[HISS] Na2CdGe2S6 (Cc), r2SCAN-optimized structure: calculated Eg = 4.0 eV
[DFT-HSE06] rock salt cesium fluoride: calculated Eg = 7.2 eV; vs observed: band gap 10.0 eV
[r2SCANh] CsLu7Se11 (Cmce), structure from r2SCAN with the rVV10 vdW correction: calculated Eg = 2.3 eV
[DFT-HSE06] CsCdInTe3 (C2/c): calculated Eg = 2.0 eV; vs observed: band gap 1.78 eV (monoclinic)
[B3LYP] Bi2Mo2O9 (P21/c): calculated Eg = 4.5 eV; vs observed: optical gap 2.7 eV (direct transition assumed, diffuse reflectance Tauc plot)
[DFT-HSE06] ErCl3 (erbium chloride) (C2/m) (remark: 4f levels left out): calculated Eg = 6.7 eV
[B3LYP] C (Fd-3m): calculated Eg = 6.0 eV; vs observed: band gap 5.4 eV (diamond, 0 K)
[PBE0] AsI3 (R-3): calculated Eg = 3.9 eV; vs observed: band gap 2.54 eV (single crystal, linear extrapolation to 0 K)